SnZn3Pd4Sr2 (#115) by r2SCAN => width of the energy range where the principal components of Re ε differ in sign 0.00 eV, mean interband ε″ (800–2500 nm) 42